DFT results

formula & system & functional & remark & transition-state energy for polarization switching, relative to the initial polar state [meV per formula unit] & energy of the switched state referenced to the as-built state, dopants staying on the same sites [meV per formula unit] & spontaneous polarization P$_s$ (half the switched charge along c) [μC cm⁻²] \\
\hline
cation–anion codoped Pca2₁ ZrO$_2$ (Gd on 12.5% of cation sites, F on 6.25% of anion sites) & 0 GPa, one Zr$_{28}$Gd$_4$O$_{60}$F$_4$ quasirandom supercell, spatially uniform +P to −P switching, cross-plane oxygen motion through Pbcm & LDA & not checked against measurements & 126.4 & 3.9 & 63.4 \\
polar orthorhombic (Pca21) ZrO2 with Be on 3.12% of the cation sites and compensating vacancies on 1.56% of the O sites & (111) film at -2% biaxial strain, one quasi-random Zr31BeO63 cell, uniform polarization reversal with oxygen crossing the cation planes, through Pbcm & LDA & not checked against measurements & 110.3 & 4.8 & 72.7 \\